## tetragonal O4 Ta1 V1 [No. 109], transition: Curie
PBE+U linear response results
Weiss temperature from linear-response exchange parameters: 122 K
magnon band width W_mag (linear-response method): 69 meV
spin-wave stiffness D from linear response: 22 meV Å²

## orthorhombic Al2 Cr1 F8 Hg1 [No. 65], transition: Néel
r2SCAN linear response results
Weiss temperature from linear-response exchange parameters: -337 K
magnon band width W_mag (linear-response method): 56 meV
linear-response magnon speed: 46.5 km s⁻¹

## orthorhombic Cu2 Mn1 O3 [No. 36], transition: Curie
PBE linear response results
Weiss temperature from linear-response exchange parameters: 422 K
magnon band width W_mag (linear-response method): 103 meV
spin-wave stiffness D from linear response: 309 meV Å²

## CdI2-type VCl2 [No. 164]
r2SCAN linear response results
Weiss temperature from linear-response exchange parameters: -246 K
expt.: Curie-Weiss temperature = -437 K (CdI2 type, magnetic susceptibility)

## orthorhombic Cu1 O2 Sr1 [No. 63], transition: Néel
r2SCAN linear response results
Weiss temperature from linear-response exchange parameters: -370 K
magnon band width W_mag (linear-response method): 474 meV
linear-response magnon speed: 259.0 km s⁻¹

## tetragonal Fe1 O2 Rb1 [No. 122], transition: Néel
r2SCAN linear response results
Weiss temperature from linear-response exchange parameters: -1566 K
magnon band width W_mag (linear-response method): 191 meV
linear-response magnon speed: 59.3 km s⁻¹

## cubic Gd1 Li1 Pb6 [No. 225], transition: Néel
the spins' linear response (PBE+U, then mean field) results
Weiss temperature from linear-response exchange parameters: -78 K

## triclinic Fe2 Li1 Mn1 O4 [No. 2], transition: Curie
PBE+U linear response results
Weiss temperature from linear-response exchange parameters: -282 K
magnon band width W_mag (linear-response method): 39 meV
spin-wave stiffness D from linear response: 166 meV Å²

## rhombohedral Cl6 Mo1 Tl1 [No. 146], transition: Néel
r2SCAN linear response results
Weiss temperature from linear-response exchange parameters: -297 K

## tetragonal Ga1 O4 Ru1 [No. 109], transition: Néel
r2SCAN linear response results
Weiss temperature from linear-response exchange parameters: -538 K
magnon band width W_mag (linear-response method): 82 meV
linear-response magnon speed: 26.9 km s⁻¹

## rhombohedral F3 Li1 V1 [No. 148], transition: Néel
r2SCAN linear response results
Weiss temperature from linear-response exchange parameters: -577 K
magnon band width W_mag (linear-response method): 99 meV
linear-response magnon speed: 31.3 km s⁻¹

## monoclinic Cl5 V1 W1 [No. 8], transition: Néel
r2SCAN linear response results
Weiss temperature from linear-response exchange parameters: -370 K

## trigonal Mn2 Se3 [No. 164], transition: Curie
PBE linear response results
Weiss temperature from linear-response exchange parameters: 406 K

## monoclinic H1 K1 Mn1 O1 [No. 9], transition: Néel
r2SCAN linear response results
Weiss temperature from linear-response exchange parameters: -794 K
magnon band width W_mag (linear-response method): 78 meV
linear-response magnon speed: 28.1 km s⁻¹

## tetragonal Cu1 O1 [No. 131]
r2SCAN linear response results
Weiss temperature from linear-response exchange parameters: -246 K

## tetragonal Cr1 Nb1 O6 Sr2 [No. 87], transition: Néel
r2SCAN linear response results
Weiss temperature from linear-response exchange parameters: -205 K